{"compound": "amorphous HfO2 with 6.7×10¹⁴ OH/cm²", "system": "reaction O-H* + Hf(OiPr)4 → O-Hf(OiPr)3* + iPrOH (Hf(OiPr)4 = tetraisopropoxohafnium) at a full inhibitor layer of (dimethylamino)trimethylsilane (bound by SiMe3(NMe2) + H* → SiC3H9* + C2H7N; 2.5 per nm²), less one molecule per cell,, 1.19 nm² supercell, gas pressure 10 Pa", "method": "transition-state theory on rev-vdW-DF2//r2SCAN+rVV10", "remark": "not checked against measurements; one patch of a glass that a learned potential made; with estimated vibrations", "log10[k(250 °C)/s⁻¹] for the adsorbed precursor state reacting": 6.9}